According to first-order quasi-harmonic phonons in HSE06+D3 (with r²SCAN's k-mesh correction), HgBi₂O₄ (space group No. 12) has a volume at 300 K with vibrations by HSE06 of 16.79 Å³ per atom and a share of the positive part of the expansion at 300 K that modes with a negative Grüneisen parameter cancel, by HSE06 of 1 %. According to r²SCAN+rVV10, (N2O)(CF4)2(PF5)5 (space group Cm) has a hole self-trapping energy of 0.43 eV and a depth of the self-trapped hole's level of 1.59 eV.